DFT results

Task: estimate the DFT-r2SCAN result for V7Ru (space group Im-3m).
Answer: log moment slope with log volume 10.3 and hydrostatic bulk modulus 211 GPa

Q: What does DFT-r2SCAN give for Hf2Mo3Al4 (space group Fmmm)?
A: The electrons per atom (filled shells, Hf 5d) is 3.0, the band centre from the Fermi level (filled shells, Hf 5d) is -1.89 eV, the electrons per atom (filled shells, Mo 4d) is 5.3, the band centre from the Fermi level (filled shells, Mo 4d) is -2.43 eV, the electrons per atom (filled shells, Al 3p) is 2.1 and the band centre from the Fermi level (filled shells, Al 3p) is -3.24 eV.